Simulation summary

rev-vdW-DF2 gives the reaction Ru(CH3C(CH)CHC(CH2)CH3)(EtCp)* → Ru(EtCp)* + CH3C(CH)CHC(CH2)CH3* on Ru(0001) (remark: this method puts whole depositions too far uphill) a reaction energy (each species adsorbed separately) of -0.31 eV.
ωB97M-V//ωB97X-D3(BJ) (ωB97X-V for some structures) gives the gas-phase addition of CH3OH to MoOF4 to form Mo(CH3O)(OH)F4 a Eckart tunneling factor at the highest transition state (100 °C) of 4.4, a Eckart tunneling factor at the highest transition state (200 °C) of 2.3, a Eckart tunneling factor at the highest transition state (300 °C) of 1.7 and a Eckart tunneling factor at the highest transition state (400 °C) of 1.5.
PBE0-D3(BJ) predicts that the gas-phase reaction SiCl4(NHMe2) → SiCl4 + HNMe2 (remark: not checked against measurements) has a bond dissociation enthalpy at 298 K of 20.6 kJ/mol and a reaction entropy at 298 K and 1 bar of 165 J/(mol K).
r2SCAN+rVV10 on r2SCAN geometries predicts that interstitial Cu in amorphous Al3O3N (lowest-energy site per supercell, averaged over supercells) (remark: not checked against measurements; a learned potential made the glass; a charge between them is left out, as it didn't stay on the guest) has a transition level above valence band (+1/-1) of 3.04 eV.
LC-ωPBE-D3(BJ)/SMD//B3LYP-D4 gives H3O⁺-mediated Si–O bond hydrolysis in Si(OH)3–OSi(OH)3 (SiO2 cluster model) in aqueous solution (1 further explicit water, etchant at 1 mol/L, associative path) (remark: this method missed its lab check; in ωB97M-V/SMD it lies below a neighboring minimum, so is no barrier from that side; with so few waters the separated reactants lie too high, so the etchant seems too reactive) a Gibbs energy of the first transition state relative to the separated reactants (Si-O forms and H transfer, 25 °C) of 73.5 kJ/mol.
optB88-vdW//rev-vdW-DF2 predicts that cyclo-CH2CH2CHCHCH adsorbed on Mo(110) (remark: the same calculation in rev-vdW-DF2 missed its lab check) has a formation energy (against CH4(g) and H2(g)) of 3.51 eV.
RPBE//rev-vdW-DF2 gives CH3 adsorbed on Al-terminated θ-CuAl2(001) precovered with 6.8 CH3 per nm² (supercell area of 1.46 nm²) (remark: the same calculation in rev-vdW-DF2 missed its lab check on clean surfaces; the surface itself rearranges) an adsorption energy (negative if bound) of -1.01 eV and a change in adsorption energy from the clean surface (positive if weaker) of 0.93 eV.
r2SCAN+rVV10 gives the band of the C-C stretch of CH3 bonded to C (mixed with the wag of CH2 bonded to C and Si; one mode per cell) at the reacting site after the step N-H* + Si(nPr)Cl3 → N-Si(nPr)Cl2* + HCl on β-Si3N4(0001) surface terminated with 6.0 NH2 and 6.0 NH per nm² (1.5 nm² surface cell) (remark: not checked against measurements; the product may have lower forms) an infrared intensity (per cell, field normal to the surface) of 0.0 km/mol.
DD-PBE0 on HSE06 geometries predicts that a magnesium vacancy in magnesium oxide (charge -1, spin 1/2, about C4v symmetry, nucleus: Mg with 6 O at 2.01 to 2.22 Å, 2.22 Å from the atom with the most spin) (remark: HSE06, which gave the structure, may spread the hole too far) has a quadrupole coupling eQVzz/h of ²⁵Mg of 6.74 MHz and a net spin on the atom (in its Voronoi cell) of 0.011 electrons.
ωB97M-V//ωB97X-D3(BJ) predicts that HfF2(OH)2(g) dissociating to HfF2(OH)(g) and OH(g) (remark: not checked against measurements) has a bond dissociation energy at 0 K of 5.76 eV.
scalar-relativistic r2SCAN gives an isolated pair of neutral Ge and Ir atoms (lowest electronic state found, classical scattering by the repulsive part of the potential, Ir striking Ge at rest, by laboratory energy) (remark: not checked against measurements) a nuclear stopping cross section (at 365 eV) of 665 eV Å², a nuclear stopping cross section (at 1094 eV) of 1310 eV Å², a nuclear stopping cross section (at 3647 eV) of 2480 eV Å² and a nuclear stopping cross section (at 10940 eV) of 4180 eV Å².
r2SCAN+rVV10 predicts that a freestanding (110)-oriented cubic fluorite CeO2 (Fm-3m) film 8 cation layers thick (no adsorbates) (remark: not checked against measurements; the k-mesh can miss a band edge) has an electron affinity (from the bulk band edge, mean of both faces) of 3.32 eV.